Simulation summary

monoclinic As2Te5 [C2/m, No. 12], negative charge carriers (e⁻) / r²SCAN+SOC (remark: The undoped crystal's own electrons and holes change the coefficient by 10 μV/K or more up to 10²⁰ per cm³ at 300 K, up to 10²⁰ at 600 K and up to 10²⁰ at 900 K, and the second set's often at heavier doping and lower temperature too. Those values, of which some even have their sign reversed, hang on the overlap, and on giving electrons and holes the same relaxation time. r2SCAN can close a real gap. HSE06 gives these bands no gap) / maximum PF/τ at 600 K with a Seebeck coefficient of at least 100 μV/K in magnitude: 23 ×10¹⁰ W/(m K² s) / maximum PF/τ at 900 K with a Seebeck coefficient of at least 100 μV/K in magnitude: 45 ×10¹⁰ W/(m K² s)
orthorhombic TeO3 (tellurium trioxide) [Pnna, No. 52], at 300 K / r2SCAN / lattice contribution to the thermal conductivity: 22 W/(m·K) / monoisotopic lattice thermal conductivity: 23 W/(m·K) / κ_ph with boundary scattering for 100 nm grains: 9.8 W/(m·K) / lattice component of thermal diffusivity: 9.9 mm²/s / ρc_v: 2.26 MJ/(m³ K) / heat-capacity-weighted relative anharmonic linewidth (% of phonon frequency): 0.95
LaNiIn4 [Cmcm] / r2SCAN / average on-site IFC (La): 84 N/m / average on-site IFC (Ni): 96 N/m / average on-site IFC (In): 83 N/m
hexagonal TlScS2 (thallium scandium sulfide) [P6_3/mmc, No. 194], free holes / HSE06+SOC / thermoelectric power (TEP) at 300 K with doping of 1e+18 per cubic centimetre: 385 uV/K / thermoelectric power (TEP) at 300 K with doping of 1e+19 per cubic centimetre: 196 uV/K / thermoelectric power (TEP) at 300 K with doping of 1e+20 per cubic centimetre: 59 uV/K
rhombohedral TlYSe2 (thallium yttrium selenide) [R-3m, No. 166] / r²SCAN+rVV10 / max. phonon frequency: 232 cm-1 / frequency of the highest longitudinal optical (LO) mode at the Γ point: 232 cm-1 / DOS-weighted average phonon frequency ω_av: 110 cm-1 / Debye temperature Θ_D based on the mean phonon frequency ⟨ω⟩: 211 K / largest phonon band gap: 0 cm-1 / phonon zero-point energy E_ZP: 20.5 meV per atom
Y(SeO4)F [C2/m], holes / HSE06+SOC (remark: The holes are so heavy that they may hop rather than move in bands, which the calculation assumes) / thermoelectric power (TEP) at 600 K with doping of 1e+18 per cubic centimetre: 828 uV/K / thermoelectric power (TEP) at 600 K with doping of 1e+19 per cubic centimetre: 630 uV/K / thermoelectric power (TEP) at 600 K with doping of 1e+20 per cubic centimetre: 431 uV/K / thermoelectric power (TEP) at 600 K with doping of 1e+21 per cubic centimetre: 231 uV/K
orthorhombic Dy3TaO7 (dysprosium tantalum oxide) [C222_1, No. 20] / r2SCAN / Raman shift of the strongest line: 795 cm-1 / percentage share of the strongest Raman line in the spectrum's area: 22 / Raman efficiency (strongest line): 120 ×10⁻⁹ per cm per sr / Raman efficiency (total): 550 ×10⁻⁹ per cm per sr / average ion-clamped dielectric constant: 4.23
tetragonal Cu2InGaSe4 (copper indium gallium selenide) [I-4, No. 82], negative charge carriers (e⁻) / r²SCAN+SOC (remark: The undoped crystal's own electrons and holes change the coefficient by 10 μV/K or more up to 10¹⁸ per cm³ at 600 K and up to 10¹⁹ at 900 K, and the second set's often at heavier doping and lower temperature too. Those values hang on the gap, and on giving electrons and holes the same relaxation time. r2SCAN usually makes a gap too narrow. HSE06 gives these bands a gap of 1.03 eV) / thermoelectric power (TEP) at 900 K with doping of 1e+18 per cubic centimetre: -131 uV/K / thermoelectric power (TEP) at 900 K with doping of 1e+19 per cubic centimetre: -132 uV/K